Crystal  Symmetry  Method  Average volume per atom [A^3/atom]
monoclinic CrKSi$_{3}$O$_{8}$  Cm  r2SCAN  9.4